Computed values

When orthorhombic GdYGa2O6 (Pmc21) is calculated with DFT (r2SCAN), the shear modulus μ is 92 GPa and the Young's modulus is 240 GPa. We ran r²SCAN+rVV10 on chalcopyrite copper gallium telluride and found that its shear modulus μ is 28 GPa and its Young's modulus is 73 GPa. As measured, it has a Young's modulus of 60.4 GPa (chalcopyrite, ultrasound). When orthorhombic K4Sn3Se8 (Ccce) is calculated with r²SCAN+rVV10, the shear modulus μ is 11 GPa and the Young's modulus is 29 GPa. We ran DFT (r2SCAN) on Pt2GaSi2 (P63/mmc) and found that its shear modulus μ is 51 GPa and its Young's modulus is 139 GPa. When trigonal ZrTi3In2N2 (P3m1) is calculated with DFT (r2SCAN), the shear modulus μ is 97 GPa and the Young's modulus is 239 GPa. We ran DFT (r2SCAN) on tetragonal CaZr2Ir2 (I4/mmm) and found that its shear modulus μ is 33 GPa and its Young's modulus is 91 GPa. We ran DFT (r2SCAN) on orthorhombic lanthanum monosilicide (LaSi) (Cmcm) and found that its shear modulus μ is 45 GPa and its Young's modulus is 112 GPa. We ran r²SCAN+rVV10 on γ-nickel and found that its shear modulus μ is 113 GPa and its Young's modulus is 290 GPa. Measurements on it find a shear modulus of 78 GPa (approximate value) and a Young's modulus of 200 GPa (fcc, 298 K). We ran DFT (r2SCAN) on Sc2Mn3Si (P63/mmc) and found that its shear modulus μ is 71 GPa and its Young's modulus is 164 GPa. When orthorhombic Tb2Ni2Sn (Immm) is calculated with DFT (r2SCAN), the shear modulus μ is 32 GPa and the Young's modulus is 86 GPa. When triclinic Fe15RuPt40 (P1) is calculated with DFT (r2SCAN), the shear modulus μ is 69 GPa and the Young's modulus is 188 GPa. We ran r²SCAN+rVV10 on monoclinic Rb5As2Br2 (C2/m) and found that its shear modulus μ is 7 GPa and its Young's modulus is 17 GPa. We ran DFT (PBEsol) on tetragonal Ta3Ru5B2 (P4/mbm) and found that its shear modulus μ is 168 GPa and its Young's modulus is 428 GPa. We ran DFT (r2SCAN) on monoclinic LiPd2Sb2 (C2/m) and found that its shear modulus μ is 35 GPa and its Young's modulus is 92 GPa. We ran r²SCAN+rVV10 on tetragonal HfGe2O6 (P42/mnm) and found that its shear modulus μ is 128 GPa and its Young's modulus is 328 GPa. We ran DFT (r2SCAN) on monoclinic Ca4Pd4Si3 (C2/c) and found that its shear modulus μ is 37 GPa and its Young's modulus is 96 GPa. When orthorhombic Cu24Al7Ge (Imm2) is calculated with DFT (r2SCAN), the shear modulus μ is 55 GPa and the Young's modulus is 148 GPa. When monoclinic Ca2BeAsP (C2/m) is calculated with r²SCAN+rVV10, the shear modulus μ is 41 GPa and the Young's modulus is 101 GPa. When cubic HfNi4Pd (F-43m) is calculated with DFT (r2SCAN), the shear modulus μ is 101 GPa and the Young's modulus is 260 GPa. When tapiolite iron(II) tantalate is calculated with DFT (r2SCAN), the shear modulus μ is 88 GPa and the Young's modulus is 231 GPa. When cubic Y15CrAu16 (Fm-3m) is calculated with DFT (PBEsol), the shear modulus μ is 32 GPa and the Young's modulus is 86 GPa. We ran DFT (r2SCAN) on Mn2GaB2 (Cmmm) and found that its shear modulus μ is 106 GPa and its Young's modulus is 253 GPa. We ran r²SCAN+rVV10 on orthorhombic Nb4WSe10 (Cmcm) and found that its shear modulus μ is 28 GPa and its Young's modulus is 69 GPa. We ran DFT (r2SCAN) on SrSc2Pt3 (Pnma) and found that its shear modulus μ is 31 GPa and its Young's modulus is 85 GPa. We ran DFT (r2SCAN) on rhombohedral Ti3Co4Zn (R-3m) and found that its shear modulus μ is 93 GPa and its Young's modulus is 235 GPa. When melilite-type Ba2MnGe2O7 is calculated with DFT (r2SCAN), the shear modulus μ is 31 GPa and the Young's modulus is 83 GPa. We ran r²SCAN+U on monoclinic Li2NiO3 (C2/m) and found that its shear modulus μ is 92 GPa and its Young's modulus is 224 GPa. When rhombohedral BiInTe2 (R3m) is calculated with DFT (PBEsol), the shear modulus μ is 15 GPa and the Young's modulus is 39 GPa. When orthorhombic HoCoNi (Imma) is calculated with DFT (r2SCAN), the shear modulus μ is 38 GPa and the Young's modulus is 104 GPa. We ran r²SCAN+rVV10 on Tl2PbHfSe4 (C2/c) and found that its shear modulus μ is 24 GPa and its Young's modulus is 61 GPa. We ran DFT (r2SCAN) on orthorhombic ZrIrSi (Pnma) and found that its shear modulus μ is 120 GPa and its Young's modulus is 304 GPa. When cubic double perovskite Sr2AlSbO6 is calculated with r²SCAN+rVV10, the shear modulus μ is 122 GPa and the Young's modulus is 299 GPa.